Simulation summary

| formula | space group | system | functional | remark | frequency at which the cumulative κL reaches 50% of its total [THz] | Λph at 50% cumulative κph [nm] |
|---|---|---|---|---|---|---|
| zinc-blende AlP | F-43m | interstitial Cu, charge +1, no free-carrier scattering, 1e20 defects/cm³, 300 K, relaxation-time approximation | r²SCAN + T-matrix and Boltzmann transport | this method missed its lab check on dopants that give free carriers; the defect's scattering is probably a little low | 3.5 | 85 |
| wurtzite ZnO | P63mc | Mg on Zn's site, neutral, 1e20 defects/cm³, 300 K, relaxation-time approximation | HSE06 (partly with r²SCAN force constants) + T-matrix and Boltzmann transport | the same calculation in r2SCAN missed its lab check | 2.0 | 180 |
| cubic boron nitride | - | silicon substituting for nitrogen (Si(N)), defect charge +2, spin moment 3 μB, concentration 1·10²⁰ cm⁻³, RTA solution at T = 300 K, neglecting scattering by free electrons and holes | HSE06 (partly with r²SCAN force constants) + T-matrix and Boltzmann transport | the same calculation in r2SCAN missed its lab check on dopants that give free carriers; the defect's scattering is probably a little low; leaves out scattering by the defect's spin or reorientation; from a small supercell, whose images affect the defect strongly | 6.4 | 530 |
| 4H-SiC | P63mc | Mo on Si's site, 4H polytype, quasi-cubic (k) Si site, neutral, 2 unpaired electrons, 1e20 defects/cm³, 300 K, relaxation-time approximation | HSE06 (partly with r²SCAN force constants) + T-matrix and Boltzmann transport | the same calculation in r2SCAN missed its lab check; leaves out scattering by the defect's spin or reorientation; from a small supercell, whose images affect the defect strongly | 2.6 | 890 |
| cubic indium oxide | - | nickel substituting for indium (Ni(In)), In site with S6 symmetry, charge state +1, free-carrier scattering neglected, defect concentration 1 × 10²⁰ cm⁻³, at 300 K, within the RTA | HSE06 (partly with r²SCAN force constants) + T-matrix and Boltzmann transport | the same calculation in r2SCAN missed its lab check on dopants that give free carriers; the defect's scattering is probably a little low; the change in the bonds probably reaches beyond the atoms calculated | 1.5 | 120 |
| C | Fd-3m | Gd on C's site, charge -1, no free-carrier scattering, 1e20 defects/cm³, 300 K, relaxation-time approximation | HSE06 (partly with r²SCAN force constants) + T-matrix and Boltzmann transport | the same calculation in r2SCAN missed its lab check on dopants that give free carriers; from a small supercell, whose images affect the defect strongly | 12 | 110 |
| rutile tin dioxide | - | platinum substituting for tin (Pt(Sn)), 1e20 neutral defects per cm³ at 300 K, in the relaxation time approximation | r²SCAN + T-matrix and Boltzmann transport | this method missed its lab check | 2.9 | 74 |
| zincblende Ge0.5Si0.5 | - | beryllium substituting for silicon (Be(Si)), single-mode RTA at T = 300 K, ordered approximant, net defect charge -2 e, 1×10²⁶ defects/m³, e-ph scattering omitted | r²SCAN + T-matrix and Boltzmann transport | this method missed its lab check on dopants that give free carriers; the change in the bonds probably reaches beyond the atoms calculated; the real, disordered material conducts heat much less well | 1.9 | 840 |
| diamond cubic silicon | Fd-3m, cubic | silver at a substitutional site (Ag(Si)), q = +1, defect density 1×10²⁰ cm⁻³, RTA at 300 K, without phonon-carrier scattering | r²SCAN + T-matrix and Boltzmann transport | this method missed its lab check on dopants that give free carriers; may not be converged in the phonon mesh; rough, as its electronic state depends on the k-points; sensitive to a small gap between the defect's levels | 3.5 | 55 |
| rocksalt magnesium oxide | - | arsenic substituting for magnesium (As(Mg)), q = +3, defect density 1×10²⁰ cm⁻³, RTA at 300 K, without phonon-carrier scattering | HSE06 (partly with r²SCAN force constants) + T-matrix and Boltzmann transport | the same calculation in r2SCAN missed its lab check on dopants that give free carriers; the defect's scattering is probably a little low | 5.5 | 32 |
| zincblende gallium phosphide | F-43m, cubic | phosphorus monovacancy (V_P), q = +1, defect density 1×10²⁰ cm⁻³, RTA at 300 K, without phonon-carrier scattering | PBEsol (partly with r²SCAN force constants) + T-matrix and Boltzmann transport | the same calculation in r2SCAN missed its lab check on dopants that give free carriers; the defect's scattering is probably a little low; a lower structure may have been missed; this charge state may not be the stable one; rough, as an atom is too loosely held to be harmonic | 2.1 | 49 |
| β-silicon nitride | - | carbon substituting for nitrogen (C(N)), N site at Wyckoff position 2c (3-fold axis), -1 charge state, defect density 1e20 cm⁻³, RTA at 300 K, excluding phonon scattering by free electrons or holes | HSE06 (partly with r²SCAN force constants) + T-matrix and Boltzmann transport | the same calculation in r2SCAN missed its lab check on dopants that give free carriers; the defect's scattering is probably a little low; the change in the bonds probably reaches beyond the atoms calculated; this method makes the pure crystal's conductivity far too high | 4.7 | 280 |
| β-Ga2O3 | C2/m | interstitial Fe, charge +1, 3 unpaired electrons, no free-carrier scattering, 1e20 defects/cm³, 300 K, relaxation-time approximation | r²SCAN + T-matrix and Boltzmann transport | this method missed its lab check on dopants that give free carriers; the defect's scattering is probably a little low; leaves out scattering by the defect's spin or reorientation; rough, as an atom is too loosely held to be harmonic | 2.2 | 59 |
| gallium arsenide | - | bromine replacing arsenic, defects of charge +2 at 1×10²⁰ cm⁻³, 300 K, single-mode relaxation time approximation, no scattering by free electrons or holes | r²SCAN + T-matrix and Boltzmann transport | this method missed its lab check on dopants that give free carriers; the defect's scattering is probably a little low | 1.4 | 220 |
| wurtzite gallium nitride | - | zinc substituting for gallium (Zn(Ga)), q = -1, defect density 1×10²⁰ cm⁻³, RTA at 300 K, without phonon-carrier scattering | HSE06 (partly with r²SCAN force constants) + T-matrix and Boltzmann transport | the same calculation in r2SCAN missed its lab check on dopants that give free carriers; the defect's scattering is probably a little low | 2.7 | 630 |
| α-alumina | R-3c, rhombohedral | zirconium substituting for aluminum (Zr(Al)), q = +1, defect density 1×10²⁰ cm⁻³, RTA at 300 K, without phonon-carrier scattering | PBEsol (partly with r²SCAN force constants) + T-matrix and Boltzmann transport | the same calculation in r2SCAN missed its lab check on dopants that give free carriers; the defect's scattering is probably a little low | 4.8 | 37 |
| zinc-blende AlAs | F-43m | interstitial Fe, neutral, 2 unpaired electrons, 1e20 defects/cm³, 300 K, relaxation-time approximation | HSE06 (partly with r²SCAN force constants) + T-matrix and Boltzmann transport | the same calculation in r2SCAN missed its lab check; leaves out scattering by the defect's spin or reorientation | 1.9 | 270 |
| indium gallium zinc oxide | R3m | substitutional Er on the In site, ordered crystal model, 1E20/cm3 uncharged defects, 300 K, relaxation-time approx. | HSE06 (partly with r²SCAN force constants) + T-matrix and Boltzmann transport | the same calculation in r2SCAN missed its lab check; the real, disordered material conducts heat much less well | 1.7 | 180 |
| wurtzite BeO | P63mc | interstitial F, charge -1, no free-carrier scattering, 1e20 defects/cm³, 300 K, relaxation-time approximation | r²SCAN + T-matrix and Boltzmann transport | this method missed its lab check on dopants that give free carriers; the defect's scattering is probably a little low | 6.7 | 50 |
| wurtzite aluminum nitride | - | iron substituting for aluminum (Fe(Al)), defect charge -1, spin moment 4 μB, concentration 1·10²⁰ cm⁻³, RTA solution at T = 300 K, neglecting scattering by free electrons and holes | HSE06 (partly with r²SCAN force constants) + T-matrix and Boltzmann transport | the same calculation in r2SCAN missed its lab check on dopants that give free carriers; the defect's scattering is probably a little low; leaves out scattering by the defect's spin or reorientation | 4.3 | 110 |
| cubic indium phosphide | F-43m, cubic | carbon substituting for indium (C(In)), within the RTA at T = 300 K, neutral charge state, spin S = 1/2, off-site carbon, concentration 1x10^20 cm^-3 | r²SCAN + T-matrix and Boltzmann transport | this method missed its lab check; leaves out scattering by the defect's spin or reorientation | 0.96 | 510 |
| diamond-cubic germanium | - | chromium at a substitutional site (Cr(Ge)), defect charge -1, spin moment 3 μB, concentration 1·10²⁰ cm⁻³, RTA solution at T = 300 K, neglecting scattering by free electrons and holes | PBEsol (partly with r²SCAN force constants) + T-matrix and Boltzmann transport | the same calculation in r2SCAN missed its lab check on dopants that give free carriers; leaves out scattering by the defect's spin or reorientation; from a small supercell, whose images affect the defect strongly; the host's gap nearly or wholly closes in this functional | 2.1 | 81 |
| cubic boron arsenide | - | hydrogen substituting for arsenic (H(As)), neutral, H relaxed off-center, defect concentration 1 × 10²⁰ cm⁻³, 300 K, RTA | HSE06 (partly with r²SCAN force constants) + T-matrix and Boltzmann transport | the same calculation in r2SCAN missed its lab check; from a small supercell, whose images affect the defect strongly | 1.8 | 690 |
| m-hafnium oxide | - | hydrogen interstitial defect (H(i)), q = -1, defect density 1×10²⁰ cm⁻³, RTA at 300 K, without phonon-carrier scattering | PBEsol (partly with r²SCAN force constants) + T-matrix and Boltzmann transport | the same calculation in r2SCAN missed its lab check on dopants that give free carriers; the defect's scattering is probably a little low; the host's anharmonic force constants fit less well than usual | 2.2 | 39 |